{"formula": "AuC2N3", "sg": "Cmcm", "xc": "DFT (PBEsol)", "E_f [eV atom⁻¹]": 0.40}
{"formula": "Cu8Ag", "sg": "C2/m", "xc": "DFT (PBEsol)", "total-energy difference E − E_I4/mmm [meV per atom]": 2.20}
{"formula": "Sn2Cu2Rb3Cs", "sg": "Pm", "case": "-0.5% biaxial strain in the (010) plane", "xc": "N12", "DOS near EF (about ±0.2 eV) [states/eV per atom]": 0.714}
{"formula": "BiAg2SrF8", "sg": "P-1", "xc": "r2SCAN meta-GGA", "DOS near EF (about ±0.4 eV) [states/eV per atom]": 0.496}
{"formula": "Sc6SnGeS4", "sg": "C2/m", "case": "-1% uniaxial strain along [010]", "xc": "r2SCAN meta-GGA", "volume per atom [Å^3/atom]": 19.4}
{"formula": "Ru2CoSi", "sg": "F-43m", "xc": "DFT (PBEsol)", "theoretical electronic band gap [eV]": 0.00}
{"formula": "IrNiCoCu", "sg": "P3m1", "xc": "DFT (PBEsol)", "volume per atom [Å^3/atom]": 12.0}
{"formula": "CaF2", "sg": "P4_2/mnm", "xc": "MS-B86bl", "theoretical electronic band gap [eV]": 7.72, "experiment": "CaF2 (Fm-3m): band gap 12.1 eV (bulk)"}
{"formula": "V6MoFe", "sg": "P4/mmm", "xc": "DFT (PBEsol)", "volume per atom [Å^3/atom]": 12.8}
{"formula": "GaZn2AuCa", "sg": "I4mm", "xc": "DFT (PBEsol)", "remark": "without LO-TO splitting", "top zone-centre optical mode [cm-1]": 207}
{"formula": "Hf4MoWPb2", "sg": "P4/mmm", "xc": "LAK", "theoretical electronic band gap [eV]": 0.00}
{"formula": "Sc4O3", "sg": "I4/mmm", "xc": "MACE-MPA-0 (machine-learned potential)", "volume per atom [Å^3/atom]": 13.2}
{"formula": "Mg5NiIn", "sg": "P4/mmm", "xc": "GAM", "E_f [eV atom⁻¹]": 0.11}
{"formula": "NiHf3N", "sg": "Cmcm", "xc": "DFT (PBEsol)", "DOS near EF (about ±0.2 eV) [states/eV per atom]": 0.439, "arithmetic mean of the Voigt and Reuss shear moduli [GPa]": 99.88, "VRH Young's modulus [GPa]": 254.2, "ν (Hill average)": 0.272, "aggregate compressional wave velocity VP [km/s]": 4.895, "isotropic aggregate VS [km/s]": 2.738}
{"formula": "Ga3BN2P2", "sg": "P3m1", "xc": "r2SCAN meta-GGA", "DOS near EF (about ±0.2 eV) [states/eV per atom]": 0.046}
{"formula": "HfV2CrC4", "sg": "R3m", "xc": "DFT (PBEsol)", "net magnetic moment μ [μB per atom]": 0.14}
{"formula": "NiCo3Zr2", "sg": "R-3m", "xc": "HSE06 hybrid DFT", "E_f [eV atom⁻¹]": 0.10}
{"formula": "CdFe6Si", "sg": "R-3m", "xc": "PET-OMat-S (machine-learned potential)", "remark": "without LO-TO splitting", "top zone-centre optical mode [cm-1]": 375}
{"formula": "Co6NbSi5", "sg": "Cmmm", "case": "at 6 GPa", "xc": "HISS", "theoretical electronic band gap [eV]": 0.00}
{"formula": "TiSOCl6", "sg": "P-1", "case": "-1% biaxial strain in the (001) plane", "xc": "r2SCAN+D3(BJ)", "volume per atom [Å^3/atom]": 24.0}
{"formula": "PdCo6Fe", "sg": "Pmm2", "xc": "OFR2", "DOS near EF (about ±0.2 eV) [states/eV per atom]": 0.909, "spin polarization near the Fermi level [%]": -69.26, "largest on-site spin moment [Bohr magnetons]": 2.735}
{"formula": "SnFe10Si", "sg": "C2/m", "xc": "SevenNet-l3i5 (machine-learned potential)", "volume per atom [Å^3/atom]": 12.2}
{"formula": "Ag3KCs2O6", "sg": "C2/m", "case": "on the lattice of KRb2Ag3O6", "xc": "r2SCAN meta-GGA", "⟨dNN⟩ [Å]": 2.215, "⟨d⟩ from the Cs site to its 10 NNs [Å]": 2.981}
{"formula": "Al5PSb4", "sg": "R3m", "case": "+1.5% biaxial strain in the (0001) plane", "xc": "HSE06 hybrid DFT", "(0001) out-of-plane strain [%]": -0.753}